Simulation summary

Formula	Space group	Theory	Remark	Ratio of bulk modulus to shear modulus	Longitudinal wave speed cL [km/s]	vt [km/s]	Average elastic wave velocity vm [km/s]	Debye temperature TD [K]	Glass limit of κ_lat [W/mK]	observed
Sr₃BiSe₄	No. 139	r²SCAN+rVV10	metallic, and in good metals electrons carry most of the heat	2.09	3.89	2.10	2.35	225	0.47	-
WMo2Si6	C222	r2SCAN	-	1.37	7.71	4.69	5.18	651	1.7	-
CaGe₄O₉	No. 5	r2SCAN	-	2.30	6.57	3.45	3.86	500	1.4	-
ordered Ga₀.₅Al₀.₅O	No. 166	r2SCAN	-	1.33	8.27	5.07	5.60	766	2.2	-
CoMn₅S₈	No. 216	r2SCAN	metallic, and in good metals electrons carry most of the heat	3.62	5.03	2.26	2.55	290	0.77	-
Y5Sn2Si2	Cmce	r2SCAN	metallic, and in good metals electrons carry most of the heat	1.96	4.53	2.50	2.78	279	0.60	-
Ca3Pt7Zn2	R-3m	r2SCAN	metallic, and in good metals electrons carry most of the heat	2.49	4.25	2.17	2.44	276	0.69	-
vacancy-ordered double perovskite Rb₂ZrCl₆	No. 225	r²SCAN+rVV10	-	1.89	3.15	1.75	1.95	191	0.40	-
Zr₃Rh₂CuAl₃	No. 189	r2SCAN	metallic, and in good metals electrons carry most of the heat	2.24	5.95	3.15	3.52	408	1.0	-
CaCrTeO₆	No. 163	r2SCAN	-	2.05	6.34	3.44	3.84	492	1.4	-
ScMgIrSn	No. 216	r2SCAN	-	3.05	4.54	2.17	2.44	279	0.73	-
YCu2GaSi	I4mm	r2SCAN	metallic, and in good metals electrons carry most of the heat	1.86	5.51	3.09	3.43	404	1.0	-
Zr3Fe2Zn3	P-62m	r2SCAN	metallic, and in good metals electrons carry most of the heat	2.17	4.93	2.64	2.94	340	0.86	-
GaAl8	I4/mmm	r2SCAN	metallic, and in good metals electrons carry most of the heat	2.43	6.48	3.34	3.74	442	1.2	-
BaW₂O₄(PO₄)₂	No. 14	r2SCAN	-	1.61	4.75	2.77	3.07	383	1.0	-
La₄AgAl₃	No. 123	r2SCAN	metallic, and in good metals electrons carry most of the heat	2.39	3.75	1.95	2.18	214	0.47	-
CsCl-type CsF	-	r2SCAN	-	2.74	2.98	1.48	1.66	171	0.40	CsF (Fm-3m): Debye temperature 245 K (from measurements near half the Debye temperature)
LaBS₃	No. 33	r2SCAN	-	2.29	4.78	2.51	2.81	301	0.71	-
Ta₆GaSb	No. 200	r2SCAN	metallic, and in good metals electrons carry most of the heat	3.61	4.24	1.91	2.15	245	0.66	-
Y₂Au₄Zn₅	No. 69	r2SCAN	metallic, and in good metals electrons carry most of the heat	2.45	4.00	2.06	2.30	258	0.64	-
Ru₂VGa	No. 123	r2SCAN	metallic, and in good metals electrons carry most of the heat	2.14	6.39	3.43	3.83	480	1.3	-
Sc₄AsPS₂	No. 10	r2SCAN	metallic, and in good metals electrons carry most of the heat	1.45	6.98	4.18	4.62	518	1.2	-
Sr₃Ag₄In₄	No. 71	r2SCAN	metallic, and in good metals electrons carry most of the heat	2.56	3.31	1.68	1.88	188	0.42	-
CaMgPt2Ga2	P-3m1	r2SCAN	metallic, and in good metals electrons carry most of the heat	2.34	3.93	2.05	2.29	256	0.63	-